{"compound": "AlInNb2O8", "space_group": "Cm, #8", "method": "BEEF-vdW", "remark": "doubtful: it includes the strain energy of another functional's geometry", "mixing energy relative to AlNbO4 and InNbO4 in the C2/m structure [meV/atom]": 47.34}